With r2SCAN, we obtain for ScFeC2 [Amm2] a maximum local spin magnetic moment μ_spin within a sphere of 1.68 Bohr magnetons. Calculations on Ba2MnScS5 [Cmc2_1, no. 36] with r2SCAN+rVV10 yield a maximum local spin magnetic moment μ_spin within a sphere of 3.41 Bohr magnetons and a min E(other magnetic orders) − min E(altermagnetic orders) of -81 meV per magnetic atom. With r2SCAN, we obtain for MnAuGa [P-6m2, no. 187] a maximum local spin magnetic moment μ_spin within a sphere of 4.19 Bohr magnetons. With r2SCAN, we obtain for Ag3(PO4)2 [P1, no. 1] a maximum local spin magnetic moment μ_spin within a sphere of 0.35 Bohr magnetons. Calculations on MoCrRh2 [I4/mmm, no. 139] with r2SCAN yield a maximum local spin magnetic moment μ_spin within a sphere of 2.52 Bohr magnetons. With r2SCAN+U, we obtain for Mg2FeTeO6 [P1, no. 1] a maximum local spin magnetic moment μ_spin within a sphere of 3.40 Bohr magnetons. With r2SCAN+U, we obtain for LiPdCrO4 [Imma, no. 74] a maximum local spin magnetic moment μ_spin within a sphere of 2.39 Bohr magnetons and a min E(other magnetic orders) − min E(altermagnetic orders) of -9.9 meV per magnetic atom. Calculations on Ba2NiTe2F2 [P-4m2] with r2SCAN yield a maximum local spin magnetic moment μ_spin within a sphere of 0.56 Bohr magnetons. With r2SCAN+U, we obtain for AgCoPO4 [I-4] a maximum local spin magnetic moment μ_spin within a sphere of 2.53 Bohr magnetons. Calculations on CaLa2P [R-3m, no. 166] with r2SCAN+rVV10 yield a maximum local spin magnetic moment μ_spin within a sphere of 0.16 Bohr magnetons. Calculations on SnVO2 [C2/m, no. 12] with r2SCAN+U yield a maximum local spin magnetic moment μ_spin within a sphere of 1.54 Bohr magnetons. Calculations on BaAg(SO4)2 [C2/m, no. 12] with r2SCAN yield a maximum local spin magnetic moment μ_spin within a sphere of 0.48 Bohr magnetons.